Crystal, Space group, Case, Functional, Remark, Residual electrical resistivity [μΩ-cm], Ratio of residual resistivity ρ_0 to defect content [μΩ cm per % of sites]
TiSi2, "Fddd, orthorhombic", "randomly placed B atoms on Si sites, c = 11.9/100 per lattice site, or 18% relative to Si sites only, static ions, directional average", r²SCAN + Kubo-Greenwood on PBEsol geometries, not checked against measurements, 80.7, 6.8
Ta2N, "P-3m1, trigonal", "randomly placed C atoms on N sites, c = 6.1/100 per lattice site, or 18% relative to N sites only, static ions, directional average", PBEsol + Kubo-Greenwood, "not checked against measurements; the extrapolation to zero broadening is over 20% unsure; may be somewhat high, as the method gives the perfect crystal a resistivity too", 4.0, 0.66
Mo, "Im-3m, cubic", "randomly placed Si atoms on Mo sites, 3.0 defects per 100 lattice sites, static lattice, directionally averaged", r²SCAN + Kubo-Greenwood on PBEsol geometries, not checked against measurements, 20.2, 6.7
ScAl, "Pm-3m, cubic", "randomly placed Al vacancies, c = 6.1/100 per lattice site, or 12% relative to Al sites only, static ions, directional average", LDA + Kubo-Greenwood on PBEsol geometries, not checked against measurements, 123, 20
TaC, Fm-3m, "randomly placed O atoms on C sites, 5.8 per 100 lattice sites, or 12% of the C sites, atoms at rest, averaged over directions", LDA + Kubo-Greenwood on PBEsol geometries, not checked against measurements, 48.1, 8.3
TiAl, "P4/mmm, tetragonal", "randomly placed Al vacancies, c = 5.9/100 per lattice site, or 12% relative to Al sites only, static ions, directional average", r²SCAN + Kubo-Greenwood on PBEsol geometries, not checked against measurements, 45.0, 7.6
PtSi, "Pnma, orthorhombic", "randomly placed interstitial O atoms, 3.0 defects per 100 lattice sites, static lattice, directionally averaged", PBEsol + Kubo-Greenwood, not checked against measurements; the perfect host distorts too; part may come from the host's own distortion; many defects may have changed form on relaxing, 112, 37
W2N, I41/amd, "randomly placed O atoms on N sites, 3.1 per 100 lattice sites, or 9% of the N sites, atoms at rest, averaged over directions", r²SCAN + Kubo-Greenwood on PBEsol geometries, not checked against measurements, 29.3, 9.4